First-principles data

r2SCAN+rVV10 with HSE06 band edges run on Fm-3m SrS(100) deposited on P63/mmc MoTe2(0001) finished: valence band offset (SrS relative to MoTe2) = -0.267 eV, conduction band offset (SrS relative to MoTe2) = 1.94 eV
r2SCAN+rVV10 with HSE06 band edges run on P42/mnm MgF2(110) deposited on Fm-3m BaO(100) finished: valence band offset (MgF2 relative to BaO) = -5.62 eV, conduction band offset (MgF2 relative to BaO) = 0.787 eV
r2SCAN run on Mn2Fe3Si in No. 129 finished: theoretical VBM–CBM gap = 0.00 eV
r2SCAN+rVV10 run on Fd-3m LuRh2(100)/Fm-3m SrO(100) stack finished: smallest cross-interface atomic separation = 2.13 Å, interfacial dipole = 2.09 eV
r2SCAN+rVV10 with HSE06 band edges run on P4/mmm MnIr(101) deposited on R-3c Al2O3(01-12), fit 2 (remark: this method failed a lab check: a barrier's change between two metals on one substrate) finished: φBn = 4.04 eV, φBp = 4.15 eV
r2SCAN+rVV10 run on monolayer BiOI on NbS2 finished: unrelaxed interfacial cleavage energy = 0.241 J/m², interface distance d = 3.47 Å, contact work function = 6.30 eV, sheet-induced vacuum level shift = -0.210 eV
r2SCAN+rVV10 run on monolayer MoTe2 on VN(100) finished: unrelaxed interfacial cleavage energy = 0.528 J/m², interface distance d = 3.23 Å, contact work function = 3.79 eV, sheet-induced vacuum level shift = 0.259 eV
r2SCAN+rVV10 run on Pm-3m PrCd(110)/Fm-3m CaS(100) stack (remark: this method failed a lab check: work of separation) finished: work of separation (WoS) = 0.732 J/m²
r2SCAN+rVV10 with HSE06 band edges run on Pnnm NiSb2(010) on Fm-3m Li3Sb(110) (remark: this method failed a lab check: a barrier's change between two metals on one substrate) finished: φBn = 0.809 eV, φBp = 0.220 eV
r2SCAN+rVV10 run on Fm-3m NaCl(110)/Pnma LaAsTe(001) stack finished: work of separation (WoS) = 0.548 J/m², smallest cross-interface atomic separation = 2.89 Å, interfacial dipole = -0.732 eV
r2SCAN+rVV10 run on P4/mmm MnIr(112)/F-43m GaP(110) stack finished: smallest cross-interface atomic separation = 2.22 Å, interfacial dipole = -0.614 eV
r2SCAN run on D019 Ni3In finished: bulk elastic modulus = 167 GPa
r2SCAN+rVV10 run on Pm-3n W(110)/Fd-3m Ge(110) stack, fit 2 finished: smallest cross-interface atomic separation = 2.46 Å, interfacial dipole = -0.426 eV
r2SCAN+rVV10 run on Im-3m W(110)/Pm-3m YbIn(100) stack, fit 2 finished: work of separation (WoS) = 3.02 J/m², smallest cross-interface atomic separation = 2.78 Å, work function difference (W minus YbIn) = 0.916 eV
r2SCAN run on Ru/SiGe(001) finished: interface energy = -0.163 J/m²
r2SCAN+rVV10 run on P63/mmc Ti2AlC(0001) on F-43m BN(100), fit 2 finished: smallest cross-interface atomic separation = 1.94 Å, interfacial dipole = -2.07 eV
r2SCAN+rVV10 with HSE06 band edges run on WS2 on PtSTe finished: conduction band offset (WS2 relative to PtSTe) = 0.00831 eV
LDA run on PaNi2OsBe2 in Cmmm, (201) surface, no spin finished: work function = 4.40 eV
r2SCAN+rVV10 run on Fd-3m PrMg2(111)/Pmc21 AlGaN2(010) [wurtzite (10-10)] stack finished: smallest cross-interface atomic separation = 2.65 Å, interfacial dipole = -0.716 eV
r2SCAN+rVV10 run on P42/nmc ZrO2(001)/Pnma Cd2GeAs4(001) stack finished: work of separation (WoS) = 0.634 J/m², smallest cross-interface atomic separation = 2.32 Å, interfacial dipole = 0.346 eV
r2SCAN+rVV10 run on Fm-3m CoSi2(111) on Pnma Ca2Si(100) finished: smallest cross-interface atomic separation = 2.51 Å, interfacial dipole = 2.77 eV
r2SCAN+rVV10 with HSE06 band edges run on F-43m AlAs(110) deposited on Fd-3m Gd2Ti2O7(110) (remark: 4f levels left out) finished: valence band offset (AlAs relative to Gd2Ti2O7) = 1.86 eV, conduction band offset (AlAs relative to Gd2Ti2O7) = -0.649 eV
r2SCAN+rVV10 with HSE06 band edges run on SiH/Sb2Te3 vdW heterojunction (remark: this method failed a lab check: barrier for holes) finished: valence band offset (Sb2Te3 relative to SiH) = 0.387 eV
r2SCAN+rVV10 run on F-43m CdS(111)B/F-43m AlAs(111)A stack, fit 3 finished: work of separation (WoS) = 2.19 J/m², smallest cross-interface atomic separation = 2.29 Å, interfacial dipole = 0.457 eV
r2SCAN+rVV10 run on P63mc CdBr2(0001) [4H polytype] on P-31m InSiTe3(0001) finished: work of separation (WoS) = 0.227 J/m², smallest cross-interface atomic separation = 4.04 Å, interfacial dipole = -0.0294 eV
r2SCAN with HSE06 band edges run on C49-TiSi2/AlGaAs2(001) (remark: this method failed a lab check: a barrier's change between two contacts on one III–V crystal; this method failed a lab check: a barrier's change between two nitrides or other such compounds on Si or Ge) finished: φBn = 1.09 eV, φBp = 0.651 eV
r2SCAN run on KY3ThCoNi2C9 in Pmn21 finished: volume per atom = 14.5 Å3/atom
r2SCAN+rVV10 run on I41/amd Mo2N(001) on Fm-3m SrS(100), fit 2 finished: smallest cross-interface atomic separation = 2.64 Å, interfacial dipole = 1.60 eV
r2SCAN+rVV10 with HSE06 band edges run on Mg(10-10)/ML MoS2 contact (remark: this method failed a lab check: a barrier's change between two contacts, against spectra) finished: φBn = 0.363 eV, φBp = 1.72 eV
r2SCAN+rVV10 run on monolayer GeSe on TiN(100) finished: unrelaxed interfacial cleavage energy = 0.943 J/m², interface distance d = 2.85 Å, contact work function = 2.82 eV, sheet-induced vacuum level shift = 0.795 eV
r2SCAN+rVV10 run on Fd-3m La2Hf2O7(110) on P2/c InTaO4(110) finished: work of separation (WoS) = 1.59 J/m², smallest cross-interface atomic separation = 2.08 Å, interfacial dipole = -1.13 eV
r2SCAN+rVV10 run on Fm-3m Pt(111)/P42/mnm ZnF2(101) stack (remark: this method failed a lab check: work of separation) finished: work of separation (WoS) = 0.803 J/m²